{"formula": "AuGa2Se4", "sg": "P-42m", "case": "Si substituting for Ga, 1 in 8", "xc": "hybrid DFT (HSE06)", "substitution energy [eV]": 0.0}
{"formula": "Sc6Te3S2", "sg": "C2, #5", "xc": "HSEsol+SOC", "DOS within ~0.4 eV of EF [states/eV per atom]": 0.424}
{"formula": "Co5Cr", "sg": "Cm, #8", "xc": "MACE-MPA-0 (machine-learned potential)", "remark": "without LO-TO splitting", "highest phonon wavenumber at q = 0 (without LO–TO splitting) [1/cm]": 238}
{"formula": "Al3Cu2NiScY2", "sg": "Amm2, #38", "case": "neutral aluminum interstitial (Al_{i}), 36-atom cell, from the pure elements", "xc": "DFT (PBEsol)", "formation energy [eV]": 1.2}